First-principles data

Within PBEsol, F diffusion along the coincidence interface of Cu(111) with bcc Ta(110) (matched at 14:10 surface cells, rotated by 10.2°, Ta strained by 3.1% and -2.7%) (remark: the same calculation in r2SCAN missed its lab check; an idealized interface) is found to have a vacancy-mediated migration barrier of substitutional F on Cu sites along [-101], as an F–vacancy pair of 1.58 eV, a vacancy-mediated migration barrier of substitutional F on Cu sites along [1-21], as an F–vacancy pair of 1.58 eV, a diffusion barrier of interstitial F along [-101] of 1.39 eV and a diffusion barrier of interstitial F along [1-21] of 1.39 eV.